Simulation summary

Task: estimate the r2SCAN+rVV10 result for the rubidium niobium oxide RbNbO2 [P63/mmc].
Answer: net moment 0.00 μB/atom

Task: estimate the DFT (PBEsol) result for the scandium zirconium germanide ScZr2Ge [Cmcm].
Answer: net moment 0.00 μB/atom

Q: What does r2SCAN+rVV10 give for the lithium yttrium silver phosphide LiYAg2P2 [P-3m1]?
A: The net moment is 0.00 μB/atom.

Q: What does r2SCAN+rVV10 give for sodium trichloride [Pnma]?
A: The net moment is 0.00 μB/atom.

Task: estimate the r2SCAN+rVV10 result for AgSr2PI2 [P63/mmc].
Answer: net moment 0.00 μB/atom

Q: What does r2SCAN meta-GGA give for LiYPd2Bi2 [P63/mmc]?
A: The net moment is 0.00 μB/atom.

Q: What does r2SCAN+rVV10 give for Tl2K2SiTe4 [Cc]?
A: The net moment is 0.00 μB/atom.

Q: What does r2SCAN meta-GGA give for ScAlCO [P3m1]?
A: The net moment is 0.00 μB/atom.

Q: What does r2SCAN meta-GGA give for the cesium thorium oxide Cs4Th3O8 [R-3m]?
A: The net moment is 0.00 μB/atom.

Q: What does r2SCAN meta-GGA give for CaCl2F8 [I422]?
A: The net moment is 0.00 μB/atom.

Task: estimate the r2SCAN meta-GGA result for the scandium titanium niobium oxide ScTiNbO6 [P42].
Answer: net moment 0.00 μB/atom

Task: estimate the DFT (PBEsol) result for Ca3BeTiN4 [Pnna].
Answer: net moment 0.00 μB/atom

Task: estimate the r2SCAN+rVV10 result for the aluminum tin sulfide Al2SnS4 [I4].
Answer: net moment 0.00 μB/atom

Q: What does r2SCAN+D4 give for tungsten(V) oxytribromide [Immm]?
A: The net moment is 0.00 μB/atom.

Q: What does HSE06 hybrid DFT give for the lanthanum carbide La4C3 [I-43d]?
A: The net moment is 0.00 μB/atom.

Task: estimate the r2SCAN+rVV10 result for AlTeBr [P63mc].
Answer: net moment 0.00 μB/atom